| Compound | Space group | System | Theory | Remark | Result |
|---|---|---|---|---|---|
| Al₂PSb(112̄0) surface | R3m, No. 160 | slab thickness = 4.1 Å | GGA-PBE | - | surface energy 0.46 J m-2 |
| titanium orthosilicate | Cmmm, No. 65 | neutral Ti monovacancy, 24-atom host supercell | rev-vdW-DF2 | doubtful: the moment doesn't fit the electron count, so bands are partly filled on this k-mesh | net magnetic moment of the simulation cell (spin only) 3.002 μB; max. atomic spin moment m_s 0.567 μB |